Computed values

[DFT (LDA)] FeOCl-type ZrNBr, freestanding sheet, N = 2 layers: cleavage energy Ecl = 0.23 J m⁻²
[PBE+D3(BJ)] ordered Mg₀.₅Cd₀.₅ClBr in Cm, monoclinic, freestanding sheet, N = 2 layers: cleavage energy Ecl = 0.20 J m⁻²
[PBE+D3(BJ)] Sb6STe8 in C2/m, sheet, 2 layers: cleavage energy Ecl = 0.44 J m⁻²
[r2SCAN+rVV10] ordered TiNCl₀.₅Br₀.₅ in Pmm2, orthorhombic, freestanding sheet, N = 3 layers: cleavage energy Ecl = 0.26 J m⁻²
[PET-OMat-S+D3(BJ) (machine-learned potential)] Hf₂ZrS₆ in C2/m, monoclinic, freestanding sheet, N = 2 layers: cleavage energy Ecl = 0.43 J m⁻²
[r2SCAN+D3(BJ)] GaTeCl in Pnnm, orthorhombic, freestanding sheet, N = 2 layers: cleavage energy Ecl = 0.25 J m⁻²
[r2SCAN+rVV10] Bi₂S₃ in R3̄m, rhombohedral, freestanding sheet, N = 2 layers: cleavage energy Ecl = 0.28 J m⁻²
[PET-OMat-S+D3(BJ) (machine-learned potential)] GeAsSe in Pnna, orthorhombic, freestanding sheet, N = 3 layers: cleavage energy Ecl = 0.33 J m⁻²
[PBE+D3(BJ)] NbWSn2S8 in Cm, sheet, 1 layer: cleavage energy Ecl = 0.44 J m⁻²
[PBE+D3(BJ)] CdI2-type SnSe₂, freestanding sheet, N = 2 layers: cleavage energy Ecl = 0.37 J m⁻²
[PET-OMAD-S+D3(BJ) (machine-learned potential)] ordered W₀.₅Mo₀.₅S₂ in Pm, monoclinic, freestanding sheet, number of layers: 1: cleavage energy Ecl = 0.90 J m⁻²
[r2SCAN+rVV10] BN in P6̄m2, hexagonal, freestanding sheet, N = 2 layers: cleavage energy Ecl = 0.40 J m⁻²